one Mo atom on free-standing monolayer 1H-MoTe2 with one Mo vacancy was studied in HSE06+rVV10 on r2SCAN+rVV10 geometries (remark: not checked against measurements; a trap on the path costs more to leave; leaving the opening costs more), where its through-sheet diffusion barrier from where the atom lands equals 0.13 eV.
Within rev-vdW-DF2 on r2SCAN+rVV10 geometries, one Pd atom on free-standing single-layer 1H-MoS₂ with 2 S vacancies at nearest separation across the two faces, at +6% (tensile) biaxial strain (remark: not checked against measurements; leaving the opening costs more) is found to have a through-sheet diffusion barrier from where the atom lands of 0.37 eV.
one iridium atom on an unsupported 1T-TiS₂ monolayer with two sulfur vacancies, one on each side, at the closest possible distance was studied in r2SCAN+rVV10 (remark: not checked against measurements; the empty opening is metastable; assumes that the spin changes freely), where its through-sheet diffusion barrier from where the atom lands equals 0.96 eV and its trans-sheet penetration energy barrier measured from the deepest adsorption or binding site equals 1.12 eV.
one Zn atom on a substrate-free 1H-NbS₂ single layer with an isolated S vacancy in the upper atomic plane of S was studied in RPBE on rev-vdW-DF2 geometries (remark: not checked against measurements; from below, a trap on the path costs more to leave), where its crossing barrier from the upper face to the lower face, with the landed adatom as initial state equals 2.63 eV and its energy barrier for penetration through the sheet from below, measured from the landing site equals 2.08 eV.